DFT results

crystal  space group  theory  remark  mixing enthalpy with respect to Pnma AuAl and Pnma PdAl [meV/atom]
monoclinic Pd-Au-Al compound PdAu3Al4  Cc  DFT-PBEsol  doubtful: the cell and its end members may not have kept one structure  -27.10